Simulation summary

## cubic MoCu [Pm-3m]
DFT-HSE06 results
computed band gap: 0.0 eV